First-principles data

Crystal & Case & Method & Remark & Oxygen-17 quadrupolar coupling C_Q [MHz] \\
\hline
InGaZnO$_4$ in a low-density amorphous state at 5.24 g/cm³ & O atom (bonded to 1 In, 1 Ga and 1 Zn; 3.47 Å from the defect) at an O vacancy holding one H (charge -1; as H on metal; the missing O was bonded to 2 Ga and 2 Zn; nearest metals Ga at 1.8 Å, Zn at 2.5 Å, Ga at 2.9 Å, In at 3.3 Å and Zn at 3.5 Å) & HSE06 on r2SCAN geometries & such values missed their lab check; a learned potential made the glass; it may ionize in a larger cell; metals trap two of the electrons, and in HSE06 such forms are almost never as stable as charge +1; includes a lasting rearrangement of the glass & 4.74 \\